First-principles data

At the LMBJ level, AlTlAgLiS<sub>4</sub> (I-4, tetragonal) shows an electron effective mass m* of 0.52 mₑ.
According to PBEsol, palmierite-type strontium orthovanadate has an electron effective mass m* of 1.99 mₑ.
At the PBEsol+D3(BJ) level, BeCdGeO4 (I-4) shows an electron effective mass m* of 0.32 mₑ.
At the vdW-DF-cx level, C<sub>3</sub>H<sub>9</sub>In (P4<sub>2</sub>/n, tetragonal) shows an electron effective mass m* of 0.88 mₑ.
At the HSE06 level, CoPbLiH<sub>6</sub> (P3m1, trigonal) shows an electron effective mass m* of 0.90 mₑ.
According to rVV10, CBrN (R3m, rhombohedral) has an electron effective mass m* of 0.85 mₑ.
At the PBEsol level, HfScNO<sub>2</sub> (I2<sub>1</sub>2<sub>1</sub>2<sub>1</sub>, orthorhombic) (+2% biaxial strain in the (001) plane, other dimensions held) shows an electron effective mass m* of 0.64 mₑ.
According to HSE06, AgKO<sub>2</sub> (Pmmm, orthorhombic) (-1% biaxial strain in the (001) plane) has an electron effective mass m* of 0.72 mₑ.